Compound, Symmetry, Case, Theory, Remark, Result
hexagonal Y₃CoAl₃Sn₂, P6̄2m, -, MS-B86bl, -, formation energy per atom -0.66 eV atom⁻¹
tetragonal Zr₄PtCu, I422, -, PET-OMAD-S (machine-learned potential), without LO-TO splitting, ω_max(Γ) 242 cm^-1
cubic PdAl₂, Fm3̄m, "+2.25% shear, axes [110] and [001]", EAM (force field), without LO-TO splitting, ω_max(Γ) 216 cm^-1
orthorhombic Si₅C₃, Amm2, at a pressure of 12 GPa, MACE-MPA-0 (machine-learned potential), -, volume 11.3 A^3/atom
LaCu2Au, P4/mmm, -, PET-OMAD-S (machine-learned potential), doubtful: it relaxed to a cell whose proportions differ from the given one's by over 8%, volume 19.1 A^3/atom
monoclinic Cd₂SbAsS₄Br₂, Cm, -, r²SCAN, -, volume 24.8 A^3/atom
tetragonal RbCs₂OCl, P4/mbm, -, MACE-MPA-0+D3(BJ) (machine-learned potential), -, formation energy per atom -1.52 eV atom⁻¹
trigonal In₃Ga₂AlP₆, P3m1, -, GGA-PBEsol, -, lowest optical phonon frequency at Γ (imaginary shown as negative) 38.05 cm^-1
CaMg2P2O8, P-3, -, GGA-PBEsol, -, static dielectric constant ε0 7.6
monoclinic BaSr₄N₂S₂, C2/m, -, HSE06, -, theoretical energy band gap 1.67 eV
monoclinic Li₂AlIrO₄, P2/m, +1% isotropic strain within the (100) plane, r²SCAN, -, energy difference ΔE with respect to the unstrained lattice 2.330 meV per atom; average in-plane stress (σxx + σyy)/2 (tensile > 0) 4.140 GPa
orthorhombic MnPd₂PtO₆, Cmmm, -, HISS, -, highest spin moment of any atom 4.498 Bohr magnetons
In4Sn, C2/m, "+1.5% biaxial strain in the (001) plane, other dimensions held", HSE06, -, theoretical energy band gap 0.00 eV
trigonal AcScSO₆, P312, -, SevenNet-0+D3(BJ) (machine-learned potential), -, volume 12.9 A^3/atom
open-framework Si (Si24), -, -, GGA-PBEsol, -, lowest optical phonon frequency at Γ (imaginary shown as negative) 54.58 cm^-1
rhombohedral CaMgSbI, R3̄m, -, HSE06+D3, -, unit cell dimension a 4.606 Å; c-axis lattice parameter 43.86 Å; density 3.871 g/cc; average nearest-neighbor distance 2.988 Å